When gaseous MoMeCl4 (name: tetrachloro(methyl)molybdenum) is calculated with ωB97X-D3(BJ), the maximum Cl-Mo-Cl angle is 163 deg.